First-principles data

| formula | symmetry | system | theory | remark | result |
|---|---|---|---|---|---|
| RuAl | Pm-3m | randomly placed Al vacancies, 2.8 per 100 lattice sites, or 6% of the Al sites | GGA-PBEsol | - | minimum interatomic distance r_min for Al-Al pairs 2.84 angstrom; shortest Al–Ru distance 2.49 angstrom; minimum interatomic distance r_min for Ru-Ru pairs 2.41 angstrom |
| cubic iridium | Fm-3m, cubic | random substitution of iridium by aluminum, 5.8 for every 100 atomic sites of the perfect crystal | GGA-PBEsol | - | minimum interatomic distance r_min for Al-Al pairs 2.80 angstrom; shortest Al–Ir distance 2.62 angstrom; minimum interatomic distance r_min for Ir-Ir pairs 2.66 angstrom |
| Mo3Al | Pm-3n | randomly placed Mo vacancies, 12.0 per 100 lattice sites, or 16% of the Mo sites | GGA-PBEsol | - | minimum interatomic distance r_min for Al-Al pairs 3.72 angstrom; shortest Al–Mo distance 2.57 angstrom; minimum interatomic distance r_min for Mo-Mo pairs 2.28 angstrom |
| NiAl | Pm-3m | antisite disorder, long-range order parameter 0.00, where 1 is ordered and 0 random | GGA-PBEsol | the lattice partly rebuilt itself on relaxing; a cell changed shape, which a film might not allow | minimum interatomic distance r_min for Al-Al pairs 2.43 angstrom; shortest Al–Ni distance 2.25 angstrom; minimum interatomic distance r_min for Ni-Ni pairs 2.30 angstrom |
| monoclinic CuAl | C2/m, monoclinic | anti-site disordering, degree of long-range order η = 0.00, 1 for perfect order, 0 for a random alloy | GGA-PBEsol | the lattice partly rebuilt itself on relaxing; a cell changed shape, which a film might not allow; not fully relaxed | minimum interatomic distance r_min for Al-Al pairs 2.55 angstrom; shortest Al–Cu distance 2.34 angstrom; minimum interatomic distance r_min for Cu-Cu pairs 2.39 angstrom |
| HfAl | Cmcm | randomly placed Al vacancies, 6.2 per 100 lattice sites, or 12% of the Al sites | GGA-PBEsol | - | minimum interatomic distance r_min for Al-Al pairs 2.53 angstrom; shortest Al–Hf distance 2.76 angstrom; minimum interatomic distance r_min for Hf-Hf pairs 3.02 angstrom |
| cubic IrAl | Pm-3m, cubic | random vacancies on the Al sublattice, concentration 6% on the aluminum sublattice, 2.8 per 100 sites overall | GGA-PBEsol | - | minimum interatomic distance r_min for Al-Al pairs 2.89 angstrom; shortest Al–Ir distance 2.50 angstrom; minimum interatomic distance r_min for Ir-Ir pairs 2.89 angstrom |
| tetragonal Ru2Al3 | I4/mmm, tetragonal | random substitution of aluminum by ruthenium, concentration 20% on the aluminum sublattice, 12.0 per 100 sites overall | GGA-PBEsol | a cell changed shape, which a film might not allow | minimum interatomic distance r_min for Al-Al pairs 2.59 angstrom; shortest Al–Ru distance 2.44 angstrom; minimum interatomic distance r_min for Ru-Ru pairs 2.41 angstrom |